First-principles data

crystal  system  theory  remark  result
bare MgO(100)  ordered monolayer of the amine C4H11N (R-NH2 → RNH2*, R = butyl), 4.55 molecules per nm², 2 per cell  BEEF-vdW on rev-vdW-DF2 geometries  this kind of calculation missed its lab check; such changes were mostly too negative  change in work function after coating, taken as the vacuum-level step with band bending neglected -1.52 eV
unpassivated (10-10) face of wurtzite ZnO  ordered monolayer of the phosphonic acid C6H6F9O3P (R-PO(OH)2 → RPO3H* + H*, R = 1H,1H,2H,2H-perfluorohexyl, H* on a surface anion), coverage 1.99 molecules nm⁻², 1 per surface cell  r2SCAN+rVV10 on rev-vdW-DF2 geometries  this kind of calculation missed its lab check; such changes were mostly too negative  change in work function after coating, taken as the vacuum-level step with band bending neglected -0.12 eV
bare m-HfO2(-111) surface  ordered monolayer of the carboxylic acid C7H5F9O2 (R-COOH → RCOO* + H*, R = 1H,1H,2H,2H-perfluorohexyl, H* on a surface anion), coverage 2.29 molecules nm⁻², 1 per surface cell  BEEF-vdW on rev-vdW-DF2 geometries  this kind of calculation missed its lab check; such changes were mostly too negative  change in work function after coating, taken as the vacuum-level step with band bending neglected -0.30 eV
pristine Co(0001)  ordered monolayer of the sulfonic acid C6H6O3S (R-SO3H → RSO3* + ½ H2, R = phenyl), coverage 4.76 molecules nm⁻², 2 per surface cell  BEEF-vdW on rev-vdW-DF2 geometries  this kind of calculation missed its lab check; such changes were mostly too negative  work function shift relative to the uncoated surface -2.54 eV
pristine Al(111)  ordered monolayer of the thiol C11H24OS (R-SH → RS* + ½ H2, R = 11-hydroxyundecyl), coverage 3.63 molecules nm⁻², 1 per surface cell  rev-vdW-DF2  this kind of calculation missed its lab check; such changes were mostly too negative; a thicker slab binds a little more weakly  work function shift relative to the uncoated surface -1.29 eV
bare (110)-oriented RuAl surface  ordered monolayer of the thiol C8H18S (R-SH → RS* + ½ H2, R = octyl), coverage 3.19 molecules nm⁻², 2 per surface cell  r2SCAN+rVV10 on rev-vdW-DF2 geometries  this kind of calculation missed its lab check; r2SCAN+rVV10's magnetism here may be an artefact; such changes were mostly too negative  work function shift relative to the uncoated surface -1.07 eV
uncovered (110) surface of TiO2 with the rutile structure  ordered monolayer of the phosphonic acid C4H11O3P (R-PO(OH)2 → RPO3H* + H*, R = butyl, H* on a surface anion), coverage 5.23 molecules nm⁻², 2 per surface cell  optB88-vdW on rev-vdW-DF2 geometries  this kind of calculation missed its lab check; sensitive to the slab's thickness; such changes were mostly too negative; not every molecule is bonded to the surface; protons moved, so the layer isn't quite the equation's product  change in work function after coating, taken as the vacuum-level step with band bending neglected -1.66 eV
bare CoSi2(111), ending in a Si-Co-Si trilayer  ordered monolayer of the amine C4H11N (R-NH2 → RNH2*, R = butyl), coverage 3.28 molecules nm⁻², 2 per surface cell  rev-vdW-DF2  this kind of calculation missed its lab check; such changes were mostly too negative; not every molecule is bonded to the surface  work function shift relative to the uncoated surface -2.14 eV